DFT results

formula; system; method; remark; magnitude of the difference between its faces' vacuum levels [eV]
substrate-free Hf0.5Zr0.5O2 film 8 cation layers thick, cut parallel to the (011) plane of the antipolar Pbca crystal; Miller indices referred to a 10.0 × 5.2 × 5.1 Å cell, alternating Hf and Zr planes, 3 H2O adsorbed per 73 Å² cell on each surface; r2SCAN on r2SCAN+rVV10 geometries; "not checked against measurements; sensitive to the arrangement of H"; 0.12